DFT results

crystal & system & theory & remark & Fermi level, counted upwards from the conduction band minimum, at which the ion takes two electrons and parts into a neutral O vacancy and a distant ion (charge +1) [eV] \\
\hline
fluorine substituting for oxygen in amorphous InGaZnO$_{4}$ with a low density of 4.75 g/cm³ & where the host O had bonds of 1.83 Å to Ga, 2.00 Å to Zn and 2.06 Å to In & HISS & a learned potential made the glass; not checked against measurements; one site in one model & -0.23 \\
substitutional chlorine impurity (Cl_O) in an amorphous oxide of In and Ga in the atomic ratio 3:1 & at the oxygen site with four indium nearest neighbours at 2.15, 2.16, 2.17 and 2.21 Å prior to defect formation & HSE06 & a learned potential made the glass; not checked against measurements; one site in one model; includes a lasting rearrangement of the glass & 1.10 \\